DFT results

Q: What does HSE06 at r2SCAN's lattice give for the (Ge(Si) + B(Si)) complex in c-Si (charge -1, C3v symmetry, local vibrational mode: the 2nd highest of 2)?
A: The harmonic wavenumber for a supercell of 64 lattice sites with single-k-point sampling is 555 cm-1.

Task: estimate the r2SCAN+rVV10 result for the band of the torsion of CH3 bonded to N (3 modes per cell) at the reacting site after the step O-H* + HfCp(NMe2)3 → O-Hf(C5H5)(NMe2)2* + HNMe2 on α-cristobalite SiO2(101) with 4.9 single silanols per nm² (1.6 nm² cell) (remark: such values missed their lab check in r2SCAN+rVV10; the product may have lower forms; less sure, as it couples to atoms that were held).
Answer: intensity-weighted centroid of the harmonic frequencies 327 cm-1 and harmonic frequency with H replaced by D 295 cm-1